* triclinic Ba(PF6)2 (space group P-1, triclinic): r²SCAN+rVV10 average volume per atom 12.8 Å3/atom